Simulation summary

Mo3ReS8 (Pmm2) by rev-vdW-DF2 → density of states within about 0.4 eV of the Fermi energy 0.238 states/eV per atom
vanadium niobium tantalum carbide V2Nb3Ta2C7 (#160), uniaxial [0001] strain of -3%, laterally clamped by DFT (r2SCAN) → density of states within about 0.4 eV of the Fermi energy 0.386 states/eV per atom, strain energy per atom 16.66 meV per atom, σ_uniaxial (tensile > 0) -17.23 GPa
calcium palladium cobalt antimonide CaPdCoSb2 (#115) by DFT-PBE → density of states within about 0.4 eV of the Fermi energy 0.736 states/eV per atom, largest local magnetic moment (spin contribution) 1.132 μB
Si3C (#156), under 1.5 GPa by DFT-PBE → density of states within about 0.4 eV of the Fermi energy 0.245 states/eV per atom
YMn2Al3 intermetallic (#191) by DFT-PBEsol → density of states within about 0.4 eV of the Fermi energy 0.815 states/eV per atom, spin polarisation near the Fermi level -27.27 %, largest local magnetic moment (spin contribution) 2.460 μB
niobium titanium silicide NbTi3Si8 (#25), uniaxially strained by -2% along [100] by DFT-PBE (remark: doubtful: the average over energy may be far from the value at the Fermi level itself, and can even change the other way) → density of states within about 0.4 eV of the Fermi energy 0.322 states/eV per atom
cobalt nickel silicide Co3NiSi4 (#4), ε_biax = +4.5% in the (100) plane, all other strains zero by DFT (r2SCAN) (remark: doubtful: the average over energy may be far from the value at the Fermi level itself, and can even change the other way) → density of states within about 0.4 eV of the Fermi energy 0.406 states/eV per atom
CoNi4Si10 (I4/mmm), +1% biaxial strain in the (001) plane, other dimensions held by DFT-PBE → density of states within about 0.4 eV of the Fermi energy 0.260 states/eV per atom, strain energy per atom 2.489 meV per atom, average of the two in-plane principal stresses (tension taken as positive) 3.103 GPa
GeGa4Te7 (P-3m1) by DFT (LDA) → density of states within about 0.4 eV of the Fermi energy 0.467 states/eV per atom
Ni2Mo intermetallic (#194) by DFT-PBEsol → density of states within about 0.4 eV of the Fermi energy 1.457 states/eV per atom
Hf3VS8 (P2/m) by LDA (VWN) → density of states within about 0.4 eV of the Fermi energy 0.318 states/eV per atom, spin polarisation near the Fermi level 64.04 %, largest local magnetic moment (spin contribution) 0.971 μB
ordered LiTa0.5Nb0.5NCl (#187) by DFT (LDA) → density of states within about 0.4 eV of the Fermi energy 0.430 states/eV per atom
CrFe2 intermetallic (#69), (001) biaxial strain, ε = +1% by DFT-PBEsol → density of states within about 0.4 eV of the Fermi energy 0.989 states/eV per atom, largest local magnetic moment (spin contribution) 2.006 μB, strain energy per atom 3.001 meV per atom, average of the two in-plane principal stresses (tension taken as positive) 4.340 GPa
HfTa2Si3C6 (#156) by DFT-PBE → density of states within about 0.4 eV of the Fermi energy 0.195 states/eV per atom
TiTa2Co9 intermetallic (#123), under 10 GPa by DFT (LDA) → density of states within about 0.4 eV of the Fermi energy 1.086 states/eV per atom
copper indium aluminum oxide CuIn2Al3O8 (#8), (001) biaxial strain, ε = +1.6% by DFT (LDA) → density of states within about 0.4 eV of the Fermi energy 0.112 states/eV per atom, largest local magnetic moment (spin contribution) 0.071 μB
V6CN5 (P2/m), -1% biaxial strain in the (001) plane by DFT (LDA) → density of states within about 0.4 eV of the Fermi energy 0.767 states/eV per atom
Ag2ZnIn2S5 (P3m1), +4.5% biaxial strain in the (0001) plane by PBE+D3(BJ) → density of states within about 0.4 eV of the Fermi energy 0.363 states/eV per atom, strain energy per atom 18.11 meV per atom, average of the two in-plane principal stresses (tension taken as positive) 2.498 GPa
C14 TaMn2, (10-10) biaxial strain, ε = -3% by DFT-PBEsol → density of states within about 0.4 eV of the Fermi energy 1.358 states/eV per atom, largest local magnetic moment (spin contribution) 0.001 μB, strain energy per atom 29.59 meV per atom, average of the two in-plane principal stresses (tension taken as positive) -12.95 GPa
tantalum aluminum carbide Ta3AlC2 (#194), ε_biax = +2% in the (0001) plane, all other strains zero by DFT (r2SCAN) → density of states within about 0.4 eV of the Fermi energy 0.236 states/eV per atom
hafnium titanium vanadium oxide HfTi2VO8 (#3) by DFT-PBE (remark: doubtful) → density of states within about 0.4 eV of the Fermi energy 0.261 states/eV per atom, spin polarisation near the Fermi level 92.84 %
ordered Hf0.2Ti0.8Se2 (#164), uniaxially strained by -1.5% along [1-100] by PBE+D3(BJ) → density of states within about 0.4 eV of the Fermi energy 0.300 states/eV per atom, strain energy per atom 1.802 meV per atom, σ_uniaxial (tensile > 0) -1.637 GPa
ordered Hf0.5Zr0.5N (#99), (001) biaxial strain, ε = +2% by rSCAN (remark: doubtful) → density of states within about 0.4 eV of the Fermi energy 0.308 states/eV per atom
InBN2 (#146), under 5 GPa by PBE+D3(BJ) → density of states within about 0.4 eV of the Fermi energy 0.055 states/eV per atom